First-principles data

1. CaIn2S4 (P4122): r2SCAN meta-GGA bandgap pressure coefficient α_P 69.4 meV/GPa, computed derivative of the band gap with respect to ln V -4.75 eV, computed a_V (lowest direct gap) -4.75 eV, bulk modulus 68.5 GPa
2. MgPdAs (F-43m): r2SCAN meta-GGA absorptive part ε_2 of the interband dielectric function averaged from 800 to 2500 nm 10